Computed values

InTeI (P3m1, trigonal) / an optimally tuned hybrid (PBE-based) / tuned fraction of short-range exact exchange: 43.7 % / spread of the WF selected for tuning: 2.38 Å²
Na5S2Br (P3m1, trigonal) / an optimally tuned hybrid (PBE-based) / tuned fraction of short-range exact exchange: 42.5 % / spread of the WF selected for tuning: 2.19 Å²